DFT results

protolytic elimination of HCl from Mo(NH<sub>2</sub>)<sub>2</sub>Cl<sub>3</sub> + NH<sub>3</sub> to form Mo(NH<sub>2</sub>)<sub>3</sub>Cl<sub>2</sub> in the gas phase
functional: ωB97X-D3(BJ)
Mo-Cl distance (reacting bond in the first reactant): 2.30 Å
Mo-Cl Mayer bond order (reacting bond in the first reactant): 1.10
Hirshfeld charge on the Mo in the first reactant: 0.72 e
H-N distance (reacting bond in the second reactant): 1.01 Å
H-N Mayer bond order (reacting bond in the second reactant): 1.00